First-principles data

| crystal | symmetry | functional | unconventional spin Hall conductivity (r²SCAN, spin polarisation along the spin flow) [ħ/e S/cm] | spin-Hall conductivity (SHC) at the r²SCAN level [ħ/e S/cm] |
|---|---|---|---|---|
| PaUTi | P6/mmm | r2SCAN, intrinsic part, bands filled at 300 K | 486 | 34 |